Computed values

formula  symmetry  case  theory  remark  atomic volume [Å³/atom]
In5AuLa  P4/mmm  -  SCAN  -  25.1
GaTi3B  Pm-3m  -  DFT (r2SCAN)  -  15.2
Sc4Se3SCl4  Fmm2  -  HSE06+D3  -  24.9
Zn3Pt2Nb  P4/mmm  -  hybrid DFT (HSE06)  -  14.9
MnSF  P3m1  -  r2SCAN+rVV10  not the ground state  16.0
AuInS2  R-3m  -  PET-MAD-S 1.6+D3(BJ) (machine-learned potential)  -  23.4
Mg2Ba2As2O  I4/mmm  -  DFT (PBEsol)  -  23.1
Zr3PdAu5Al3  Imm2  -  PET-OMAD-S (machine-learned potential)  -  17.5
InMnGaF6  P312  +1.5% biaxial strain in the (0001) plane  PET-OMat-S (machine-learned potential)  -  17.5
NbCa5O6  C2/m  -  DFT (PBEsol)  -  12.7
HfSeTe  C2/m  -  r2SCAN+rVV10  -  28.3
Ti4HfS4Se6  P3m1  under uniaxial strain of -2.4% in the [1-100] direction  HSE06+D3(BJ)  -  19.6